[r2SCAN meta-GGA] Y₂AlBN₄ (Cm, #8), P = 7.5 GPa: longest distance from Y to its first shell of neighbours = 2.805 Å, change in volume = -6.447 %
[DFT (PBEsol)] M'-YTaO₄ (P2/c, #13), biaxially strained by +2.4% in the (001) plane: longest distance from Y to its first shell of neighbours = 2.621 Å, strain normal to the (001) plane = -1.552 %
[r2SCAN meta-GGA] YSc₃AlN₅ (Imm2, #44), biaxially strained by +2.4% in the (010) plane: longest distance from Y to its first shell of neighbours = 2.435 Å, strain normal to the (010) plane = -1.433 %
[DFT (PBE)] LuGaYN3 (Imm2), at 6 GPa: longest distance from Y to its first shell of neighbours = 2.399 Å, change in volume = -3.299 %